Simulation summary

Q: What does r2SCAN+rVV10 give for Ga2SbTe4 in P4/nnc, tetragonal?
A: The E(VB) − E(VB−1) is 0.00 eV.